Simulation summary

formula, case, method, mean bond distance around Hf atoms in the domain interior [Å], ⟨d(Hf)⟩ at the DW [Å], mean Hf bond length at the transition state for domain-wall motion [Å]
180° (010) wall between ferroelectric domains of Pca21 orthorhombic HfO₂, "locally Pbca wall with reversed tetragonal pattern and polar layers in register, biaxial strain -2% across the polar axis", r²SCAN+rVV10, 2.125, 2.124, 2.113